Formula & Symmetry & System & Method & Remark & Result \\
\hline
HfN(100), Hf/N-terminated: cyclo[C(CH$_{2}$)CHCHCHCH]* → cyclo[C(CH)CHCHCHCH]* + H* & - & - & r2SCAN+rVV10//rev-vdW-DF2 & not checked against measurements & reaction energy relative to isolated adsorbed species, without coadsorbate interactions 0.63 eV \\
ordered Ga$_{0.5}$Al$_{0.5}$Sb & #115 & vanadium substitutional on Al, alloy with an ordered atomic arrangement & r2SCAN+rVV10 & - & r$_{min}$(V–Sb), charge state q = 0 2.67 angstrom; displacement of V from the lattice site in charge state 0 0.04 angstrom; r$_{min}$(V–Sb), charge state q = -1 2.67 angstrom; displacement of V from the lattice site in charge state -1 0.15 angstrom \\
monoclinic ZrO2 & P21/c & C on O's site next to Sc on Zr's site, charge +1, spin 1, on the O site with 3 Zr at a mean 2.09 Å, about C1 symmetry, nucleus: O with 1 C at 1.31 Å, 1 Sc at 2.18 Å and 2 Zr at 2.22 to 2.86 Å, 1.31 Å from the atom with the most spin & HSE06 & - & PAW-sphere p spin population of the atom 0.195 electrons \\
amorphous InGaZnO_x (In/Ga/Zn molar ratio 2/3/1) & - & O atom (bonded to 2 In and 1 Ga; 3.91 Å from the defect) at interstitial H (charge +1; as a hydroxyl; nearest metals Ga at 2.4 Å, Ga at 2.7 Å, Ga at 2.7 Å, Ga at 3.4 Å and In at 3.5 Å) & r²SCAN & such values missed their lab check; a learned potential made the glass & oxygen-17 quadrupolar coupling C_Q 4.49 MHz; asymmetry parameter of the nuclear quadrupole interaction 0.66 \\